First-principles data

We ran r²SCAN on YBiHf2O8 [Fmm2, no. 42] and found that its calculated density is 9.00 g cm⁻³, its E_hull (compound itself excluded from the hull) is 47 meV per atom and its energy of cohesion is 6.45 eV/atom.
We ran r2SCAN+rVV10 on YCu5 (10-10) on a MgSiN2 (120) substrate and found that its shortest interatomic distance across the interface is 2.23 Å and its interfacial dipole shift is -0.387 eV.
We ran r2SCAN+rVV10 with HSE06 band edges on MgSe (100) with an InGaSb2 (001) [zincblende (100)] overlayer and found that its Ev(InGaSb2) - Ev(MgSe) is 1.93 eV and its Ec(InGaSb2) - Ec(MgSe) is -0.496 eV.
We ran r2SCAN+rVV10 on P63/mmc Zr(0001) on F-43m BAs(111)B, fit 2 and found that its shortest interatomic distance across the interface is 2.27 Å and its interfacial dipole shift is -0.235 eV.
We ran r2SCAN+rVV10 on Mo2B (001) on a NaCl (100) substrate and found that its shortest interatomic distance across the interface is 2.81 Å and its interfacial dipole shift is 2.06 eV.
As measured, the interface of GaN with ZnO has a valence band offset of 0.8 eV (GaN's edge is the higher, film, ZnO grown by plasma-enhanced MBE, XPS/UPS) and a conduction band offset of 0.8 eV (GaN's edge is the higher, film, ZnO grown by plasma-enhanced MBE, XPS/UPS). We ran r2SCAN+rVV10 with HSE06 band edges on F-43m GaN(111)A on P63mc ZnO(0001)B and found that its Ev(GaN) - Ev(ZnO) is 0.364 eV and its Ec(GaN) - Ec(ZnO) is 0.846 eV.
We ran r2SCAN+rVV10 on NbC (100) on a BAs (100) substrate (remark: this method failed a lab check: work of separation) and found that its separation work is 1.71 J/m².
When Co2MnSi (110) on a MgSe (100) substrate is calculated with r2SCAN+rVV10 (remark: this method failed a lab check: work of separation), the separation work is 1.05 J/m².
When a LaAlO3/BiAlO3 heterostructure on a (001) LSAT substrate is calculated with a dielectric-dependent hybrid with spin–orbit coupling (remark: this method failed a lab check: barrier for electrons), the Ec(BiAlO3) - Ec(LaAlO3) is -2.05 eV.
When LiI (110) on a MgB4 (101) substrate, lattice match 3 is calculated with r2SCAN+rVV10, the separation work is 0.843 J/m², the shortest interatomic distance across the interface is 2.29 Å and the interfacial dipole shift is 1.19 eV.
We ran r2SCAN+rVV10 on Fm-3m PbSe(100) on Fm-3m TbN(100) and found that its separation work is 0.710 J/m², its shortest interatomic distance across the interface is 2.44 Å and its interfacial dipole shift is 0.822 eV.
When Sr2Sn (001) with a BaO (100) overlayer is calculated with r2SCAN+rVV10 with HSE06 band edges, the Ev(BaO) - Ev(Sr2Sn) is -3.23 eV and the Ec(BaO) - Ec(Sr2Sn) is -0.534 eV.
We ran r2SCAN+rVV10 on MoC (10-10) on an In2O3 (110) substrate and found that its shortest interatomic distance across the interface is 1.34 Å and its interfacial dipole shift is 1.18 eV.
We ran r2SCAN+rVV10 with HSE06 band edges on GaS (0001) with a SrO (100) overlayer and found that its Ev(SrO) - Ev(GaS) is 0.874 eV and its Ec(SrO) - Ec(GaS) is 3.37 eV.
When the SnTa/amorphous HfSiO4 interface is calculated with r2SCAN with HSE06 band edges (remark: a learned potential made the glass; doubtful), the p-SBH is 4.11 eV.
In the lab, the interface of Si with InSb shows a valence band offset of 0 eV (in size, (110) face, amorphous Si on InSb(110), photoemission) and a conduction band offset of 0.94 eV (in size, (110) face, amorphous Si overlayer, photoemission). We ran r2SCAN+rVV10 with HSE06 band edges on InSb (110) with a Si (110) overlayer and found that its Ev(Si) - Ev(InSb) is 0.00785 eV and its Ec(Si) - Ec(InSb) is 1.03 eV.
When BaS (100) on an InSb (110) substrate, lattice match 2 is calculated with r2SCAN+rVV10, the separation work is 0.401 J/m², the shortest interatomic distance across the interface is 2.66 Å and the interfacial dipole shift is -1.50 eV.
We ran r2SCAN+rVV10 with HSE06 band edges on hexagonal MoTe2 (0001) with an AgAlSe2 (101) overlayer and found that its Ev(AgAlSe2) - Ev(MoTe2) is -0.782 eV and its Ec(AgAlSe2) - Ec(MoTe2) is 0.322 eV.
When P63/mmc C(0001) on Fm-3m Ni(111) is calculated with r2SCAN+rVV10, the separation work is 0.591 J/m², the shortest interatomic distance across the interface is 2.21 Å and the contact potential difference Φ(C) − Φ(Ni) is -0.700 eV.
We ran r2SCAN+rVV10 with HSE06 band edges on Zr2InN (0001) deposited on KTaO3 (110), lattice match 2 (remark: this method failed a lab check: a barrier's change between two metals on one substrate) and found that its n-SBH is -0.213 eV and its p-SBH is 3.64 eV.
When Ga7Te10 (01-12) with an InAs (110) overlayer is calculated with r2SCAN+rVV10 with HSE06 band edges, the Ev(InAs) - Ev(Ga7Te10) is 0.314 eV and the Ec(InAs) - Ec(Ga7Te10) is -0.883 eV.
We ran r2SCAN+rVV10 on ZnTe (110) on a MgTe2O5 (110) substrate, lattice match 2 and found that its separation work is 0.468 J/m², its shortest interatomic distance across the interface is 2.09 Å and its interfacial dipole shift is 0.497 eV.
We ran r2SCAN+rVV10 with HSE06 band edges on BiScO3 (010) with a BaSnO3 (110) overlayer and found that its Ev(BaSnO3) - Ev(BiScO3) is -0.545 eV and its Ec(BaSnO3) - Ec(BiScO3) is -1.55 eV.
We ran r²SCAN on ZnCr3O4 [Cm] and found that its formation enthalpy is -1.53 eV/atom.